First-principles data

Within r²SCAN, Ti6AlSb2 (P-62m) is found to have a mean atoms-in-molecules (AIM) basin volume for Ti of 13.5 Å³, a mean atoms-in-molecules (AIM) basin volume for Al of 22.8 Å³ and a mean atoms-in-molecules (AIM) basin volume for Sb of 30.7 Å³.